Computed values

GGA-PBE gives an InAl2PAs2(100) slab [Imm2, #44] (4.1 Å film) a nearest-neighbor distance averaged over all atoms of 2.404 Å, a z_max − z_min of the slab's atomic positions of 3.310 Å and a min. internuclear distance of 2.307 Å. GGA-PBEsol predicts that the (11-20) surface of AsP [R3m] (5.4 Å film) has a nearest-neighbor distance averaged over all atoms of 2.275 Å, a z_max − z_min of the slab's atomic positions of 3.419 Å and a min. internuclear distance of 2.178 Å. GGA-PBEsol gives an In3AsSb2(11-20) slab [P-3m1, #164] (4.1 Å film) a nearest-neighbor distance averaged over all atoms of 2.711 Å, a z_max − z_min of the slab's atomic positions of 3.635 Å and a min. internuclear distance of 2.647 Å. GGA-PBE gives a TaNbTc2(110) slab [Fm-3m, #225] (4.5 Å film) a nearest-neighbor distance averaged over all atoms of 2.580 Å, a z_max − z_min of the slab's atomic positions of 2.130 Å and a min. internuclear distance of 2.578 Å. r²SCAN gives a vacancy-ordered double perovskite cesium zirconium iodide(111) slab (6.7 Å film) a nearest-neighbor distance averaged over all atoms of 3.119 Å, a z_max − z_min of the slab's atomic positions of 3.353 Å and a min. internuclear distance of 2.879 Å. GGA-PBEsol predicts that the (100) surface of Cd2HgSSe2 [Imm2] (4.3 Å film) has a nearest-neighbor distance averaged over all atoms of 2.514 Å, a z_max − z_min of the slab's atomic positions of 3.200 Å and a min. internuclear distance of 2.442 Å. GGA-PBE gives an IrCoNiCu(110) slab [Pmm2, #25] (8.5 Å film) a nearest-neighbor distance averaged over all atoms of 2.519 Å, a z_max − z_min of the slab's atomic positions of 6.551 Å and a min. internuclear distance of 2.497 Å. r2SCAN+D3(BJ) predicts that a sheet of rhombohedral Sb2Te3 [R-3m] (2 layers) has a nearest-neighbor distance averaged over all atoms of 3.028 Å, a distance between the outermost atomic planes of 17.72 Å and an avg. interlayer spacing of 10.36 Å. GGA-PBEsol gives an AlNO4(100) slab [P2_1, #4] (11.6 Å film) a nearest-neighbor distance averaged over all atoms of 1.421 Å, a z_max − z_min of the slab's atomic positions of 10.26 Å and a min. internuclear distance of 1.238 Å. GGA-PBEsol gives a Ti2MoSi6(001) slab [C222, #21] (13.0 Å film) a nearest-neighbor distance averaged over all atoms of 2.540 Å, a z_max − z_min of the slab's atomic positions of 10.89 Å and a min. internuclear distance of 2.518 Å. GGA-PBEsol gives the (100) surface of TaNb3O8 [Cmmm] (10.4 Å film) a nearest-neighbor distance averaged over all atoms of 1.953 Å, a z_max − z_min of the slab's atomic positions of 9.632 Å and a min. internuclear distance of 1.859 Å. GGA-PBEsol gives a Mg2SnS3(010) slab [Immm, #71] (13.7 Å film) a nearest-neighbor distance averaged over all atoms of 2.617 Å, a z_max − z_min of the slab's atomic positions of 11.16 Å and a min. internuclear distance of 2.550 Å. r²SCAN predicts that a half-Heusler titanium cobalt antimonide(110) slab (6.2 Å film) has a nearest-neighbor distance averaged over all atoms of 2.444 Å, a z_max − z_min of the slab's atomic positions of 4.504 Å and a min. internuclear distance of 2.318 Å. GGA-PBE gives a (001) film of In (about 12 Å thick, with Sc for the outermost In) a nearest-neighbor distance averaged over all atoms of 3.021 Å, a distance between the outermost atomic planes of 8.137 Å and a nearest-neighbor distance between a substituted site and the rest of the film of 2.976 Å. GGA-PBE predicts that a (10-10) thin film of magnesium telluride (about 12 Å thick, with Se for the outermost Te) has a nearest-neighbor distance averaged over all atoms of 2.662 Å, a distance between the outermost atomic planes of 8.947 Å and a nearest-neighbor distance between a substituted site and the rest of the film of 2.478 Å. GGA-PBE predicts that a TaW2(001) slab [Fmmm, #69] (6.8 Å film) has a nearest-neighbor distance averaged over all atoms of 2.766 Å, a z_max − z_min of the slab's atomic positions of 4.501 Å and a min. internuclear distance of 2.766 Å. DFT-LDA predicts that an arsenopyrite iron arsenic sulfide(100) slab (15.6 Å film) (remark: doubtful) has a nearest-neighbor distance averaged over all atoms of 2.191 Å, a z_max − z_min of the slab's atomic positions of 13.87 Å and a min. internuclear distance of 2.089 Å. DFT-LDA gives a Zr6CN5(100) slab [C2/m, #12] (9.7 Å film) a nearest-neighbor distance averaged over all atoms of 2.198 Å, a z_max − z_min of the slab's atomic positions of 7.877 Å and a min. internuclear distance of 2.152 Å. rev-vdW-DF2 gives a freestanding sheet of PbSnO2 [P4/nmm, #129] (3 layers) a nearest-neighbor distance averaged over all atoms of 2.278 Å, a distance between the outermost atomic planes of 12.52 Å and an avg. interlayer spacing of 5.065 Å. GGA-PBEsol predicts that a (010)-oriented surface of rammelsbergite (nickel diarsenide) (11.5 Å film) has a nearest-neighbor distance averaged over all atoms of 2.313 Å, a z_max − z_min of the slab's atomic positions of 10.18 Å and a min. internuclear distance of 2.279 Å. GGA-PBEsol gives the (101) surface of ThCr2Si2-type LaCo2P2 [I4/mmm] (10.6 Å film) a nearest-neighbor distance averaged over all atoms of 2.321 Å, a z_max − z_min of the slab's atomic positions of 9.491 Å and a min. internuclear distance of 2.114 Å. GGA-PBE predicts that a CoCuGe2(100) slab [Pmn2_1, #31] (5.3 Å film) has a nearest-neighbor distance averaged over all atoms of 2.338 Å, a z_max − z_min of the slab's atomic positions of 3.572 Å and a min. internuclear distance of 2.287 Å. GGA-PBEsol predicts that the (110) surface of MnTe [Fm-3m] (3.9 Å film) (remark: not the ground state) has a nearest-neighbor distance averaged over all atoms of 2.670 Å, a z_max − z_min of the slab's atomic positions of 2.567 Å and a min. internuclear distance of 2.670 Å. GGA-PBE gives the (001) surface of HfSiO4 [P21/c] (7.5 Å film) a nearest-neighbor distance averaged over all atoms of 1.808 Å, a z_max − z_min of the slab's atomic positions of 6.319 Å and a min. internuclear distance of 1.686 Å.